DFT results

non-crystalline InGaZnO$_4$ formed by cooling at 270 kelvin per picosecond, Ga atom (bonded to 4 O; 2.61 Å from the defect) at interstitial H (charge -1; as H on metal; nearest metals Zn at 1.6 Å, Ga at 2.4 Å, Ga at 2.6 Å, Zn at 3.3 Å and Zn at 3.4 Å)
functional: r²SCAN
remark: such values missed their lab check; a learned potential made the glass; usually not the lowest form at this charge; includes a lasting rearrangement of the glass
quadrupole coupling C_Q of ⁷¹Ga: -24.6 MHz
field-gradient asymmetry η: 0.56